DFT results

Within LDA on r2SCAN+rVV10 geometries, a substrate-free HfO2 film 6 cation layers thick, cut parallel to the (001) plane of the monoclinic P21/c crystal (2×1 cell, bare, 1 Ca_Hf + 1 V_O per 53 Å² cell, dopants in the second cation layer) (remark: the same calculation in r2SCAN+rVV10 missed its lab check; includes a lasting rearrangement of the host; includes a move of the O vacancy to the surface) is found to have a segregation energy per Ca atom from the film center, negative if favored of -0.949 eV per Ca.
Within LDA, wurtzite AlN with Mg on 8.33% of the cation sites and Ti on 8.33% of the cation sites ((0001) film at +3% biaxial strain, one quasi-random Al40Mg4Ti4N48 cell, uniform polarization reversal through the layered hexagonal structure) (remark: not checked against measurements) is found to have a ferroelectric switching energy barrier of 88.4 meV per formula unit, an energy of the switched state referenced to the as-built state, dopants staying on the same sites of 4.7 meV per formula unit and a P_s = ΔP/2 along the c axis of 111.2 μC/cm².
the gas-phase SiH(OCH3)3 + AlH3 ligand-exchange product complex before dissociation into SiH2(OCH3)2 and AlH2(CH3O) (singlet state) was studied in ωB97X-D3(BJ), where its Al–O distance (bond formed in the reaction) equals 1.80 Å and its aluminum-oxygen bond order from Mayer analysis for the bond that the reaction forms equals 0.72.
An O atom (bonded to 1 In and 2 Ga; 3.71 Å from the defect) at interstitial H (charge +1; as a hydroxyl; nearest metals Ga at 2.4 Å, In at 2.6 Å, Ga at 2.7 Å, In at 2.7 Å and Ga at 2.8 Å) in amorphous ternary oxide containing indium and gallium in a mole ratio of 2 to 1 was studied in LAK on r2SCAN geometries (remark: such values missed their lab check; a learned potential made the glass), where its ¹⁷O quadrupole coupling C_Q (eQV_zz/h) equals 5.22 MHz.
Within r2SCAN, the 36 Zn atoms in amorphous ternary oxide containing indium and zinc in a mole ratio of 1 to 1 (undefected host, quenched structure no. 6) (remark: not checked against measurements; a learned potential made the glass) is found to have an initial-state σ(ΔE_B) of Zn 1s across atoms of 0.28 eV, a most negative initial-state Zn 1s XPS chemical shift from the mean binding energy of -0.49 eV and a highest initial-state Zn 1s core-level shift (CLS) with respect to the atoms' mean binding energy of 0.67 eV.
An O atom (bonded to 1 H at 0.97 Å and 2 Hf at 2.10 to 2.29 Å; bonded to the added H; 1.4 Å into the amorphous HfO2 from the interface) at an O vacancy with added 2 H (charge +4; 0.7 Å into the amorphous HfO2 from the interface) in a stack of amorphous HfO2 on amorphous In3GaZn2O8 was studied in HSE06 ΔSCF (remark: atoms' shifts narrowly missed their lab check; one small model of the interface; includes a wider rearrangement of the stack; the passivant doesn't stay bonded at the defect), where its O 1s core-level shift relative to the same atom in the defect-free structure equals 2.55 eV.
Within r2SCAN+rVV10, a near-interface Si dangling bond with two Si and one O back-bonds at SiO2 on Si-strained Si0.75Ge0.25(001) (0.7 Å into the Si0.75Ge0.25 from interface 2, total charge 0, reaction: Si• + HF → Si-F + H) (remark: one path at one site in one model; not checked against measurements) is found to have a ΔE(∞), reactants and products each at infinite separation of 0.08 eV.
Within PBE0-D3(BJ) on r2SCAN+rVV10 geometries, the reaction La-O + H2 → La-H + H-O of one molecule with one La-O bond in amorphous La2O3 (lowest found in a search over such bonds) (remark: barely checked against measurements; a learned potential made the glass; probably about 0.2 eV too low, to judge by coupled cluster on molecules; the search is unsure in glasses with a metal; not counting bonds whose product is barely a minimum; the attacked bond doesn't fully break) is found to have an energy of the activated complex relative to the free gas and the bare glass of 0.05 eV.
An O atom (bonded to 1 Ga and 2 Zn; 2.55 Å from the defect) at interstitial H (charge -1; as H on metal; nearest metals Zn at 1.7 Å, Zn at 1.8 Å, Zn at 1.9 Å, Zn at 2.6 Å and Zn at 3.3 Å) in amorphous ternary oxide containing gallium and zinc in a mole ratio of 1 to 2 was studied in r2SCAN (remark: such values missed their lab check; a learned potential made the glass; usually not the lowest form at this charge), where its ¹⁷O quadrupole coupling C_Q (eQV_zz/h) equals 4.65 MHz and its EFG asymmetry parameter η equals 0.33.
The band of the symmetric C-H stretch of CH3 bonded to Si (3 modes per cell) at the reacting site after the step SiMe3(NMe2) → SiMe3* + NMe2* on clean Rh(111) surface (1.0 nm² supercell) was studied in rev-vdW-DF2 (remark: the product may have lower forms), where its ⟨d⟩ of the stretching bonds equals 1.106 Å.
H interstitial in amorphous In-Ga-Sn-O (In:Ga:Sn = 4:1:1) (155-atom cell, configuration 4, Fermi energy at the conduction band edge, ½H2 reference) was studied in HSE06 (relaxed in HSE06) (remark: a learned potential made the glass; not checked against measurements), where its minimum formation energy among the sites for charge +1 equals -1.60 eV and its most-stable-site formation energy (charge -1, only hydridic H counted at -1) equals 0.93 eV.
SiH3CH3 on the CH2CHCH2-modified NiSi2(111) slab (silicon termination, initial CH2CHCH2 surface density 5.2 per nm²) (1.15 nm² surface supercell) was studied in rev-vdW-DF2 (remark: the surface itself rearranges; the layer has a lower arrangement that the search missed; the search may have missed a lower arrangement of the layer), where its net Bader charge of the adsorbate equals 0.00 e, its work function change upon adsorption, ΔΦ equals -0.01 eV and its wavenumber of the stiffest harmonic adsorbate mode equals 3024 1/cm.
the reaction Si2Cl6* → SiCl2SiCl3* + Cl* on Si-terminated PtSi(011) (axes b < a < c) precovered with 3.8 CH3 per nm² (1.58 nm² surface supercell) was studied in r2SCAN+rVV10//rev-vdW-DF2 (remark: the same calculation in rev-vdW-DF2 missed its lab check on clean surfaces' barriers; DFT didn't follow the whole path), where its transition-state energy relative to the adsorbed reactant equals 0.46 eV, its E_TS − E(gas-phase reactant) equals -0.17 eV and its ΔE_TS relative to the clean surface (gas-phase reference for both) equals 0.01 eV.
The complex formed by a C-for-Al substitution and a La-for-Al substitution in alpha-Al2O3 [R-3c, #167] (charge -2, spin 1/2, about C1 symmetry, nucleus: C with 2 O at 1.41 to 1.43 Å, 1 Al at 2.11 Å and 1 La at 2.78 Å, part of the defect and with the most spin) was studied in PBEsol on HSE06 geometries, where its isotropic HFCC for ¹³C equals 195 MHz, its dipolar ¹³C hyperfine coupling constant T (A∥ = a_iso + 2T) equals 77.2 MHz and its Voronoi spin population of the atom equals 0.676 electrons.
Within HSE06-D3(BJ)//r2SCAN+rVV10 with a ωB97M-V cluster correction, the etch step (*N)2(*NH)SiH + H2O(g) → (*N)2SiH(OH)···*NH2 (H2O adding across the Si-N back bond (to *NH)) on β-Si3N4(0001) with 6.0 Si-H and 6.0 NH per 100 Å² (1.50 nm² supercell) (remark: r2SCAN+rVV10 missed its lab check on barriers) is found to have an intrinsic activation barrier (referenced to the adsorbed reactants) of 1.67 eV, an energy of the transition state with respect to the infinitely separated reactants of 1.30 eV, an activation energy of the reverse reaction of 0.73 eV and a largest energy rise from any state to a later one on the reaction profile (overall barrier) of 1.67 eV.
Within HSE06, V_O near the interface of orthorhombic HfO2 with its (100) face on amorphous SiO2 (distance into orthorhombic HfO2 from interface 2: 1.8 Å, site with 3 Hf bonds) (remark: one site in one model; a metastable level; not converged with the cell's size; this method missed its lab check) is found to have a thermodynamic charge-state transition energy (-1/-2) measured from the valence band top of amorphous SiO2 of 5.46 eV and an E_c − E(-1/-2), amorphous SiO2 of 2.01 eV.
Within r2SCAN on HSE06 geometries, the complex formed by a S-for-C substitution and a Ti-for-Si substitution in 4H-SiC (4H polytype, charge +1, spin 1/2, on the quasi-cubic site of C and the quasi-cubic site of Si, about Cs symmetry, nucleus: Si with 3 C at 1.84 to 1.85 Å and 1 S at 2.17 Å, 3.78 Å from the atom with the most spin, mean of 2 alike) (remark: not fully relaxed) is found to have a Voronoi spin population of the atom of 0.015 electrons.
Within PBEsol, the band of the rock of CH3 bonded to Si (mixed with the motion of the slab's own bonds; 4 modes per cell) at the reacting site before the step O-H* + SiMe3(NMe2) → O-SiMe3* + HNMe2 on silylated α-cristobalite SiO2(101) (OSiMe3 coverage 2.4 nm⁻², OH coverage 2.4 nm⁻²) (1.6 nm² supercell) (remark: not checked against measurements; one of several forms of this termination; less sure, as it couples to atoms that were held) is found to have an out-of-plane IR intensity per cell of 61 km/mol.
Within HSE06, the complex formed by a Mg-for-Ga substitution and a native Ga interstitial in beta-Ga2O3 (charge +1, spin 1/2, on the Ga site with 6 O at a mean 2.00 Å, about C1 symmetry, nucleus: O with 4 Ga at 1.90 to 2.11 Å, 1.91 Å from the atom with the most spin) (remark: this charge is never the stable one) is found to have a ¹⁷O HFC principal value A_ii (lowest in magnitude) of -68.6 MHz, a ¹⁷O principal hyperfine coupling constant (middle by magnitude) of -68.8 MHz, a ¹⁷O HFC principal value A_ii (greatest in magnitude) of -97.9 MHz and an A_iso^core(¹⁷O) of 6.79 MHz.
polar o-HfO2 co-doped on the cation sublattice with Ca (6.25%) and Ta (12.5%) (σ = 0, one Hf26Ta4Ca2O64 SQS supercell, coherent polarization reversal with polar/spacer layer exchange) was studied in r2SCAN+rVV10 (remark: this method missed its lab check; real films switch at far lower fields), where its homogeneous-switching coercive field from the path's steepest slope, forward equals 11.4 MV/cm and its backward-switching intrinsic E_c, from the steepest gradient of the energy–polarization path equals 11.4 MV/cm.
Within r2SCAN, a Ga atom (bonded to 5 O; 3.56 Å from the defect) at an O vacancy holding two H (charge 0; as two H on metals; the missing O was bonded to 3 Ga; nearest metals Ga at 1.9 Å, Ga at 1.9 Å, Ga at 2.1 Å, Ga at 3.1 Å and Ga at 3.6 Å) in amorphous ternary oxide containing indium and gallium in a mole ratio of 1 to 5 (remark: not checked against measurements; a learned potential made the glass; with the core hole its sign may differ) is found to have a Ga 1s binding energy shift in the initial-state approximation, relative to the Ga mean in the pristine film of -0.10 eV and an initial-state Ga 1s core-level binding energy shift relative to the same atom in the defect-free structure of -0.07 eV.
the reaction HfCpCl3* + H* → HfCpCl2* + HCl* on Hf/N-terminated HfN(100) was studied in r2SCAN+rVV10//rev-vdW-DF2 (remark: the same calculation in rev-vdW-DF2 missed its lab check; freeing the products takes more than this barrier; only an estimate, as no saddle converged; a reactant or product has no intact minimum), where its barrier height from the separately adsorbed reactants equals 3.03 eV.
Within r2SCAN+rVV10//rev-vdW-DF2, the reaction AlCpI2* → AlCpI* + I* on Al-terminated Ni2Al3(10-11) (remark: the same calculation in rev-vdW-DF2 missed its lab check; an adsorbate's ring lies on the surface, and has nearly left its metal) is found to have a transition-state energy relative to the adsorbed reactant of 0.18 eV.
An O atom (neighbours Ga at 1.87 Å (which has 4 O), Ga at 1.94 Å (4 O), Zn at 2.06 Å (3 O), Zn at 2.07 Å (5 O); 3.0 Å from the defect) at an O vacancy (charge 0; the missing O was bonded to 2 Ga and 1 Zn; nearest metals Zn at 1.3 Å, Ga at 1.6 Å, Ga at 2.8 Å, Ga at 3.2 Å and Ga at 3.5 Å) in amorphous ternary oxide containing gallium and zinc in a mole ratio of 2 to 1 (broadened by 1 eV, energy scale aligned to the experimental peak of ZnO) was studied in LAK with a full core hole on r2SCAN geometries (remark: such values missed their lab check; a learned potential made the glass; includes a lasting rearrangement of the glass), where its O K-edge absorption onset at a cross section of 0.25 Mb equals 532.72 eV, its normalized first moment of the O K-edge XAS spectrum over 528–548 eV equals 538.86 eV, its E_peak (O K-edge XAS, peak 1 of 2) equals 535.3 eV and its photon energy of O K-edge absorption peak 2 of 2 equals 541.2 eV.
Within HSE06 on r2SCAN geometries, an O atom (neighbours Ga at 1.84 Å (which has 4 O), Ga at 1.90 Å (4 O), In at 2.11 Å (5 O); 2.45 Å from the defect) at an O vacancy (charge +2; the missing O was bonded to 2 In and 2 Ga; nearest metals Ga at 2.3 Å, In at 2.4 Å, Ga at 2.4 Å, In at 2.4 Å and Ga at 3.3 Å) in amorphous ternary oxide containing indium and gallium in a mole ratio of 1 to 2 (remark: such values missed their lab check; a learned potential made the glass) is found to have a ¹⁷O quadrupole coupling C_Q (eQV_zz/h) of 5.38 MHz and an EFG asymmetry parameter η of 0.76.
Within r2SCAN molecular dynamics, the recoil ejection of InF from the surface of initially bare amorphous InGaZnO4, then with 7.7 HF per nm² added (outward-normal kick to InF (3× In-O, 2× In-F surface bonds, In at −1.80 Å relative to the highest atom), 1.16 nm² cell area, 0 K, one trajectory, 8.361 eV recoil, fragment comprising the kicked atoms and ligands that remained bound to them, less any that dissociated) (remark: may be off, as the trajectory didn't conserve energy well; a learned potential made the glass) is found to have a normal kinetic energy of the departing fragment at 238.3 fs of 0.55 eV, a normal kinetic energy of the departing fragment at 301.3 fs of 0.29 eV and a normal kinetic energy of the departing fragment at 395.8 fs of 0.42 eV.
Within r2SCAN, O2 Ru1 [P4_2/mnm, #136] (rutile structure, uniaxial tensile stress along [100]) (remark: run without spin, though a magnetic state lies lower at the highest stress; past the first instability in r2SCAN) is found to have a true tensile stress at 17.5% strain of 32.5 GPa, a true tensile stress at 20% strain of 37.8 GPa, a true tensile stress at 22.5% strain of 42.1 GPa, a true tensile stress at 25% strain of 45.1 GPa, a true tensile stress at 27.5% strain of 46.5 GPa and a true tensile stress at 30% strain of 46.1 GPa.
An ordered monolayer of the carboxylic acid C3H6O2 (R-COOH → RCOO* + ½ H2, R = ethyl) on bare Ta(110) surface (packing density 3.72 molecules/nm², 2 per supercell) was studied in rev-vdW-DF2 (remark: a carboxylate has bent over, and binds through its carbon too), where its avg. no. of bonds to substrate equals 7.5 per molecule, its bond length ⟨r(O_mol–Ta_surf)⟩ equals 2.17 Å and its bond length ⟨r(C_mol–Ta_surf)⟩ equals 2.55 Å.
An O atom (bonded to 2 Ga; 3.19 Å from the defect) at interstitial H (charge -1; as a hydroxyl; nearest metals Ga at 2.6 Å, In at 2.6 Å, In at 2.6 Å, Ga at 3.1 Å and In at 3.2 Å) in amorphous In-Ga oxide (In:Ga = 1:1) was studied in LAK on r2SCAN geometries (remark: such values missed their lab check; a learned potential made the glass; it may ionize in a larger cell; metals trap two of the electrons, and in HSE06 such forms are almost never as stable as charge +1; includes a lasting rearrangement of the glass), where its ¹⁷O quadrupole coupling C_Q (eQV_zz/h) equals -4.48 MHz.
Within B3LYP-D4/C-PCM, the intermediate in the aqueous cleavage of the Ge-O bond of Ge(GeH3)2(OH)-OGeH3 (a cluster model of germanium's native oxide) by HF (3 further explicit waters, etchant at 1 mol/L, associative path; at this point: adduct) is found to have a distance between the central Ge and the leaving O of 2.460 Å, a length of the new Ge-F bond of 1.877 Å and an entering group–reaction centre–leaving group bond angle of 168 deg.
The removal of one surface atom as SrBr2(g) on clean TiO2-terminated tetragonal SrTiO3(001) surface after substitution of 2.5 O nm⁻² by 2 Br each (surface unit cell of 1.21 nm²) was studied in rev-vdW-DF2//r2SCAN+rVV10 (remark: not checked against measurements; a rebuilt layer, which a real surface needn't reach; an upper bound), where its minimum removal energy over the sites sampled, any ligands coming from the surface equals 3.93 eV.
nitrogen on the oxygen site near the interface of a-SiO2 on a-InGaZnO4 (interface 1, depth 6.5 Å into a-InGaZnO4, CN(Ga) = 1, CN(In) = 1, CN(Zn) = 1) was studied in r2SCAN (remark: one site in one model; the glass itself may hold the carrier; includes a wider rearrangement of the stack; a lower state of another sort isn't counted; not converged with the cell's size; an unsure charge correction; the same calculation in HSE06 missed its lab check), where its thermodynamic charge-state transition energy (+5/+4) measured from the valence band top of amorphous InGaZnO4 equals 1.05 eV.